Compound  Symmetry  System  Method  Remark  top zone-centre optical mode [cm^-1]
cubic Pt2 Sn1 Y1  Fm-3m, No. 225  -  PBEsol  without LO-TO splitting  175
tetragonal Hf2 N4 Ti1 V1  I4/mmm, No. 139  -  PET-OMat-S (machine-learned potential)  not the ground state; without LO-TO splitting  618
alpha-MoB2  -  at a pressure of 5 GPa  PBE  without LO-TO splitting  843
trigonal Ge2 La1 Si2  P-3m1, No. 164  -  MACE-MPA-0 (machine-learned potential)  without LO-TO splitting  271
Mg2SSe  P3m1  -  PBEsol  without LO-TO splitting  331
CsCl-type LiAg  Pm-3m  -  PBE  without LO-TO splitting  311
rhombohedral ordered Ga0.5Al0.5Sb  R3m, No. 160  -  PBEsol  without LO-TO splitting  317
AlWMoNi  F-43m  -  EAM (force field)  without LO-TO splitting  268